HSE06 predicts that SrAsF (Cmcm) (remark: doubtful: the k-mesh, or the interpolation on it, may be too coarse) has an average DOS within approximately ±0.2 eV of the Fermi level of 0.152 states/eV per atom.
PBEsol predicts that TaTi3P2 (#107) (remark: doubtful: the average over energy may be far from the value at the Fermi level itself, and can even change the other way) has an average DOS within approximately ±0.2 eV of the Fermi level of 0.599 states/eV per atom.
PBEsol gives VPd2Au (#63) (remark: not the ground state) an average DOS within approximately ±0.2 eV of the Fermi level of 1.151 states/eV per atom, a spin polarization near the Fermi level of 67.66 %, a largest on-site spin moment of 1.442 Bohr magnetons and a ΔE relative to P4/mmm of 45.52 meV/atom.
LDA gives diiron silicide (#164) (-0.8% axial strain in the [0001] direction) an average DOS within approximately ±0.2 eV of the Fermi level of 0.635 states/eV per atom, a spin polarization near the Fermi level of 38.29 %, a largest on-site spin moment of 2.408 Bohr magnetons, a magnetocrystalline anisotropy energy (MAE, easy axis positive) of -0.051 meV/atom, a MAE density (easy axis if positive) of -0.807 MJ/m³ and an orbital part of the moment on the most strongly magnetic element of 0.015 Bohr magnetons.